Simulation summary

Q: What does DFT (PBE) give for orthorhombic Zr<sub>2</sub>PbBaO<sub>6</sub> [Pmm2]?
A: The theoretical smallest direct gap is 3.639 eV.

Q: What does HSE06 hybrid DFT give for hexagonal Y<sub>4</sub>ScInN<sub>6</sub> [P-6m2]?
A: The theoretical smallest direct gap is 1.802 eV.